Simulation summary

rhombohedral CsTe2O6 (space group No. 166) by r²SCAN -> net magnetic moment μ 0.00 μB per atom
orthorhombic CsBaTa3Ru8In2Sn5 (space group No. 25) by r2SCAN+rVV10 (remark: the magnetic order is undecided) -> net magnetic moment μ 0.04 μB per atom
rhombohedral Ir2Sb3As3 (space group No. 148) by r2SCAN+rVV10 -> net magnetic moment μ 0.00 μB per atom
rhombohedral LuMo(PO4)3 (space group No. 148) by r²SCAN -> net magnetic moment μ 0.00 μB per atom
tetragonal Y5GaTe4 (space group No. 87) by r2SCAN+rVV10 -> net magnetic moment μ 0.00 μB per atom
orthorhombic In2SnS4 (space group No. 62) by r2SCAN+rVV10 -> net magnetic moment μ 0.00 μB per atom
Ce6PtZrO15 (space group Fmmm) by r²SCAN -> net magnetic moment μ 0.00 μB per atom
La2NiHfO6 (space group P21/c) by r²SCAN -> net magnetic moment μ 0.00 μB per atom
rhombohedral RbBa6SrBi3Te3 (space group No. 146) by r2SCAN+rVV10 -> net magnetic moment μ 0.00 μB per atom
orthorhombic Li5Mg2Cd2ZnTe5Br5 (space group No. 25) by r²SCAN -> net magnetic moment μ 0.00 μB per atom
tetragonal SrCa2SnTe4 (space group No. 139) by r²SCAN -> net magnetic moment μ 0.00 μB per atom
tetragonal Fe5GeB2 (space group No. 140) by r²SCAN -> net magnetic moment μ 1.46 μB per atom
orthorhombic Cr8PaSn7GeAs7O48 (space group No. 35) by r2SCAN+U (remark: the magnetic order is undecided) -> net magnetic moment μ 0.08 μB per atom
orthorhombic Ba4Ta2S9 (space group No. 44) by r²SCAN -> net magnetic moment μ 0.00 μB per atom
orthorhombic K2Sn3O7 (space group No. 62) by r²SCAN -> net magnetic moment μ 0.00 μB per atom
monoclinic Pb2Hf2Ge11O30 (space group No. 12) by r2SCAN+rVV10 -> net magnetic moment μ 0.00 μB per atom
cubic MgInF3 (space group No. 221) by r²SCAN -> net magnetic moment μ 0.00 μB per atom
monoclinic Ni5As3 (space group No. 15) by r²SCAN -> net magnetic moment μ 0.00 μB per atom
LiMnP3O9 (space group P-6c2) by r2SCAN+U -> net magnetic moment μ 0.00 μB per atom
monoclinic ZrSe3 (zirconium triselenide) (space group No. 11) by r2SCAN+rVV10 -> net magnetic moment μ 0.00 μB per atom
tetragonal LiPtRhO4 (space group No. 91) by r²SCAN -> net magnetic moment μ 0.00 μB per atom
monoclinic GdCuMg7Hg23Te32 (space group No. 8) by r2SCAN+rVV10 (remark: the magnetic order is undecided) -> net magnetic moment μ 0.11 μB per atom
monoclinic SbAsTe3 (space group No. 12) by HSE06+D3 -> net magnetic moment μ 0.00 μB per atom
tetragonal Ba2Sc8Ir5Pd3 (space group No. 139) by PBEsol -> net magnetic moment μ 0.00 μB per atom